Task: estimate the DFT-r2SCAN result for a (10-11)-oriented surface of trigonal SrMg<sub>2</sub>As<sub>2</sub> (P-3m1) (10.1 Å film).
Answer: surface energy γ 0.6 J/m²

Task: estimate the DFT-HSE06 result for Co<sub>Pd</sub> in merenskyite (PdTe<sub>2</sub>) (1 in 9).
Answer: near-Fermi-level density of states (DOS, window half-width ≈ 0.4 eV) 0.361 states/eV per atom

Task: estimate the WC result for Ge<sub>Ga</sub> in cubic VFeCoGa (F-43m) (25% Ge).
Answer: near-Fermi-level density of states (DOS, window half-width ≈ 0.4 eV) 0.828 states/eV per atom, spin polarization ratio near the Fermi energy 51.95 %, total spin moment per cell 4.89 μB and maximum local spin moment 0.688 μB

Q: What does DFT-PBEsol give for Ta<sub>Nb</sub> in monoclinic Nb<sub>2</sub>O<sub>3</sub> (C2/c) (12.5% Ta)?
A: The near-Fermi-level density of states (DOS, window half-width ≈ 0.4 eV) is 0.272 states/eV per atom.

Task: estimate the optB88-vdW result for a (110)-oriented surface of cubic IrPdCuGa (F-43m) (8.4 Å film).
Answer: near-Fermi-level density of states (DOS, window half-width ≈ 0.2 eV) 0.575 states/eV per atom

Task: estimate the HSEsol result for a (010)-oriented surface of orthorhombic HfZr<sub>3</sub>N<sub>2</sub> (Amm2) (3.8 Å film).
Answer: near-Fermi-level density of states (DOS, window half-width ≈ 0.2 eV) 0.650 states/eV per atom

Task: estimate the r2SCANh+SOC result for Hg<sub>Zn</sub> (site 1 of 2) in tetragonal BeZn<sub>3</sub>S<sub>4</sub> (I-42m) (1 in 15).
Answer: calculated largest gap near E<sub>F</sub> 3.657 eV and calculated E<sub>LUMO</sub> − E<sub>HOMO</sub> 3.657 eV

Task: estimate the vdW-DF-cx result for a (001)-oriented surface of orthorhombic ScTiNi (Pnma) (14.7 Å film).
Answer: near-Fermi-level density of states (DOS, window half-width ≈ 0.2 eV) 1.066 states/eV per atom

Q: What does TM give for neutral Ge<sub>Ru</sub> (site 3 of 3) in orthorhombic Sc<sub>6</sub>Ru<sub>5</sub>Ge (Immm) (24-atom cell, from the pure elements) (remark: doubtful: it includes the strain energy of another functional's geometry)?
A: The formation energy is -1.1 eV.

Task: estimate the DFT-PBEsol result for F substituting for O (4-fold site) in Ag2In2GeO6 (C2/m) (1 in 18).
Answer: substitutional energy -0.4 eV

Q: What does r2SCAN+SOC give for a (100)-oriented surface of tetragonal HfNi<sub>7</sub>As<sub>2</sub> (I4/mmm) (3.7 Å film)?
A: The near-Fermi-level density of states (DOS, window half-width ≈ 0.2 eV) is 0.399 states/eV per atom.

Q: What does r2SCAN+SOC give for neutral Ru<sub>i</sub> in hexagonal Y<sub>6</sub>RuSb<sub>2</sub> (P-62m) (27-atom cell)?
A: The near-Fermi-level density of states (DOS, window half-width ≈ 0.4 eV) is 0.791 states/eV per atom.

Q: What does r2SCAN+SOC give for hexagonal Nb<sub>2</sub>CN (P6<sub>3</sub>/mmc)?
A: The near-Fermi-level density of states (DOS, window half-width ≈ 0.4 eV) is 0.376 states/eV per atom.

Task: estimate the DFT-PBEsol result for a (001)-oriented surface of tetragonal Ti<sub>2</sub>VCN<sub>2</sub> (I4/mmm) (12.7 Å film).
Answer: surface energy γ 1.2 J/m²

Q: What does optB86b-vdW give for Pd<sub>Fe</sub> (15-fold site) in xifengite (Fe<sub>5</sub>Si<sub>3</sub>) (1 in 20)?
A: The near-Fermi-level density of states (DOS, window half-width ≈ 0.4 eV) is 0.874 states/eV per atom, the spin polarization ratio near the Fermi energy is -41.40 %, the total spin moment per cell is 28.82 μB and the maximum local spin moment is 1.846 μB.

Task: estimate the HSE12 result for a (11-20) film of CuIrS<sub>2</sub> (about 14 Å thick (on the ordered crystal's own axes), with Ru for the outermost Ir).
Answer: calculated band gap E<sub>g</sub> 0.0 eV

Task: estimate the DFT-HSE06 result for rhombohedral MgMnIn<sub>4</sub>S<sub>8</sub> (R3m) (remark: not the ground state).
Answer: near-Fermi-level density of states (DOS, window half-width ≈ 0.4 eV) 0.004 states/eV per atom and maximum local spin moment 4.557 μB

Task: estimate the DFT-r2SCAN result for rhombohedral Hf<sub>5</sub>Al<sub>2</sub>N<sub>3</sub> (R-3m).
Answer: unit-cell parameter a 3.174 Å and lattice constant c 50.88 Å

Q: What does DFT-r2SCAN give for C<sub>N</sub> (site 2 of 3) in monoclinic YWN<sub>3</sub> (Pm) (1 in 21)?
A: The substitutional energy is 3.7 eV.

Task: estimate the DFT-r2SCAN result for a (100)-oriented surface of tetragonal FeCo<sub>5</sub>Ni<sub>2</sub> (I4/mmm) (3.5 Å film).
Answer: total magnetic moment per atom 1.8 μB/atom

Task: estimate the DFT (LDA) result for Re substituting for Zn (site 1 of 3) in 6H-ZnS (P63mc) (1 in 18) (remark: doubtful: the moment doesn't fit the electron count, so bands are partly filled on this k-mesh).
Answer: total spin moment per cell 0.540 μB and maximum local spin moment 0.218 μB

Q: What does DFT-HSE06 give for a (110)-oriented surface of tetragonal Ta<sub>3</sub>W<sub>4</sub>Cr (P4/mmm) (11.1 Å film) (remark: doubtful: it includes the strain energy of another functional's geometry)?
A: The surface energy γ is 3.2 J/m².

Q: What does r2SCAN+D3(BJ) give for neutral Va<sub>Ti</sub> (6-fold site) in monoclinic HfTi<sub>2</sub>VO<sub>8</sub> (Cm) (36-atom cell)?
A: The total spin moment per cell is 1 μB and the maximum local spin moment is 0.780 μB.

Task: estimate the DFT-HSE06 result for Tl<sub>In</sub> in monoclinic K<sub>2</sub>NaInBr<sub>4</sub> (P2/m) (1 in 4).
Answer: substitutional energy -0.5 eV

Task: estimate the DFT-HSE06 result for tetragonal GaAl<sub>4</sub>P<sub>2</sub>As<sub>3</sub> (I-4m2).
Answer: unit-cell parameter a 3.959 Å and lattice constant c 27.98 Å

Q: What does r2SCAN+SOC give for hexagonal Au<sub>3</sub>Cu<sub>2</sub>Zn<sub>3</sub> (P-62m)?
A: The near-Fermi-level density of states (DOS, window half-width ≈ 0.4 eV) is 0.288 states/eV per atom.

Q: What does MACE-MPA-0 (machine-learned potential) give for neutral Nb<sub>Ta</sub> in trigonal TaNb<sub>3</sub>V<sub>2</sub>C<sub>3</sub> (P3m1) (36-atom cell, from the pure elements)?
A: The formation energy is 0.3 eV.

Q: What does PBEsol+DMFT give for a (001)-oriented surface of monoclinic LiRuO<sub>3</sub> (P2<sub>1</sub>/m) (7.1 Å film)?
A: The largest screened d-shell local moment in the paramagnetic phase is 1.010 μB and the max. d-shell μ<sub>inst</sub> is 1.874 μB.

Task: estimate the MS0 result for neutral Va<sub>N</sub> (4-fold site) in trigonal Al<sub>3</sub>NP<sub>2</sub> (P3m1) (36-atom cell, from the pure elements).
Answer: formation energy 3.2 eV

Q: What does N12 give for triclinic PdCo<sub>2</sub>Sn<sub>4</sub> (P-1)?
A: The near-Fermi-level density of states (DOS, window half-width ≈ 0.4 eV) is 0.724 states/eV per atom.

Q: What does DFT-PBEsol give for Ge substituting for In in UNi4In (F-43m) (1 in 4)?
A: The substitutional energy is -0.3 eV.

Task: estimate the DFT-r2SCAN result for a (11-20)-oriented surface of rhombohedral KZrTe<sub>2</sub> (R3m) (4.1 Å film) (remark: doubtful: the cell's symmetry or starting geometry may have kept it from a lower structure).
Answer: near-Fermi-level density of states (DOS, window half-width ≈ 0.2 eV) 0.938 states/eV per atom